Computed values

OsRuAs4 (P2/m, No. 10) by PET-MAD-S 1.6 (machine-learned potential) => E_form -0.4 eV/atom
Nb3Pd2 (I4/mmm, No. 139), (001) biaxial strain, ε = -3% by DFT (PBEsol) => calculated Eg 0.0 eV
LiLa2NbO6 (P21/c) by HSE06 hybrid DFT => calculated minimum direct band gap 5.232 eV
half-Heusler TiPtGe (F-43m) by DFT (PBEsol) => volume per atom 17 A^3/atom